Calculated properties

second transition state for cleavage of the Si-N bond in the silicon nitride cluster model Si(OH)2F-NHSiH3 by aqueous H2PO4⁻, 3 further explicit waters, etchant at 1 mol/L, associative path; at this point: H transfer / B3LYP-D4/C-PCM / silicon–nitrogen separation along the bond to the leaving group 1.804 Å / imaginary-mode frequency ν_i (magnitude) 813 cm^-1
third intermediate in the aqueous cleavage of the Si-N bond of Si(OSiH3)(NH2)2-NHSiH3 (a cluster model of silicon oxynitride) by H2F3⁻, 3 further explicit waters, etchant at 1 mol/L, associative path; at this point: adduct / B3LYP-D4/C-PCM / silicon–nitrogen separation along the bond to the leaving group 1.789 Å